First-principles data

Q: What does DFT-r2SCAN give for UIrZn in P-62m, hexagonal (element: H)?
A: The avg. E_bind of H inserted into the host is 0.09 eV.

Task: estimate the DFT-r2SCAN result for Ti₂MoCu₂ in I4/mmm, tetragonal (element: H).
Answer: avg. E_bind of H inserted into the host 0.30 eV